Compound, Space group, Case, Method, Share of the lattice thermal conductivity that is tunnelling between modes at 300 K by the Boltzmann equation in a learned potential [%], Share of the heat-carrying phonons' scattering that is by four-phonon collisions at 300 K by the Boltzmann equation in a learned potential [%], Free path beyond which half of the heat is carried at 300 K by the Boltzmann equation in a learned potential [nm], Lattice thermal conductivity along a at 300 K by the Boltzmann equation in a learned potential [W/(m K)], Lattice thermal conductivity along b at 300 K by the Boltzmann equation in a learned potential [W/(m K)], Lattice thermal conductivity along c at 300 K by the Boltzmann equation in a learned potential [W/(m K)]
Cu2MgGeTe4, No. 121, temperature: 300, "Boltzmann equation in PET-MAD, on a structure that the potential relaxed and DFT didn't", 0.90, 15.8, 142.4, 8.12, 8.12, 7.40
ScGaO3, No. 12, temperature: 300, "Boltzmann equation in PET-MAD, on a structure that the potential relaxed and DFT didn't", 1.59, 4.3, 51.3, 13.36, 28.75, 16.33